First-principles data

| Crystal | Method | Remark | Result |
|---|---|---|---|
| film of cubic PdCu<sub>3</sub>(111) on orthorhombic Cr<sub>3</sub>C(010) | r²SCAN+rVV10 | - | work of separation 4.48 J/m²; shortest distance across 2.42 Å; contact potential 0.190 eV |
| CrOBr bilayer | r²SCAN+rVV10 | - | work of separation 0.259 J/m²; shear stiffness 18.0 GPa/nm; gap between the layers' outermost nuclei 2.90 Å |
| film of trigonal Ba<sub>3</sub>MgNb<sub>2</sub>O<sub>9</sub>(0001) on tetragonal MnF<sub>2</sub>(101) | r²SCAN+rVV10 | - | work of separation 1.35 J/m²; shortest distance across 1.99 Å; interface dipole -2.85 eV |
| film of hexagonal V<sub>2</sub>AlC(0001) on orthorhombic Cu<sub>2</sub>CdGeS<sub>4</sub>(010) | r²SCAN+rVV10 | this method failed a lab check: work of separation | work of separation 3.04 J/m² |
| film of hexagonal YInO<sub>3</sub>(10-10) on cubic PbSe(100) | r²SCAN+rVV10 | - | work of separation 1.23 J/m²; shortest distance across 2.34 Å; interface dipole -0.811 eV |
| film of cubic CsAu(110) on tetragonal CuInSe<sub>2</sub>(110) | r²SCAN+rVV10 | - | work of separation 0.638 J/m²; shortest distance across 2.82 Å; interface dipole -2.16 eV |
| film of orthorhombic TiSi(110) on tetragonal Ta<sub>2</sub>Si(101), coincidence cell 2 | r²SCAN+rVV10 | - | work of separation 3.68 J/m²; shortest distance across 2.40 Å; contact potential 0.308 eV |
| film of hexagonal Pt<sub>2</sub>B(10-10) on tetragonal AgInS<sub>2</sub>(103) | r²SCAN+rVV10 | this method failed a lab check: work of separation | work of separation 1.51 J/m² |
| P63/mmc Zr3Al3C5(0001) on Pm-3m Mg3NF3(100) | r²SCAN+rVV10 | this method failed a lab check: work of separation | work of separation 1.24 J/m² |
| film of orthorhombic In<sub>4</sub>Se<sub>3</sub>(010) on hexagonal SrCuAs(10-10) | r²SCAN+rVV10 | - | work of separation 0.469 J/m²; shortest distance across 2.54 Å; interface dipole 0.443 eV |
| film of cubic SrF<sub>2</sub>(111) on hexagonal PbI<sub>2</sub>(0001) [4H polytype] | r²SCAN+rVV10 | - | work of separation 0.171 J/m²; shortest distance across 3.14 Å; interface dipole -0.0413 eV |
| film of rhombohedral YOF(0001) on cubic PbS(111) | r²SCAN+rVV10 | - | work of separation 0.174 J/m²; shortest distance across 2.94 Å; interface dipole -0.0952 eV |
| Im-3m W(110) on P63/mmc Co(0001), fit 2 | r²SCAN+rVV10 | - | work of separation 5.40 J/m²; shortest distance across 2.53 Å; contact potential 0.00195 eV |
| film of hexagonal VP(10-10) on cubic Au(100) | r²SCAN+rVV10 | - | work of separation 2.19 J/m²; shortest distance across 2.35 Å; contact potential -0.214 eV |
| film of tetragonal Mo<sub>2</sub>N(101) on rhombohedral Ba<sub>2</sub>NF(10-14) | r²SCAN+rVV10 | this method failed a lab check: work of separation | work of separation 2.13 J/m² |
| film of cubic Al(100) on orthorhombic AlO<sub>2</sub>H(100) | r²SCAN+rVV10 | this method failed a lab check: work of separation | work of separation 0.273 J/m² |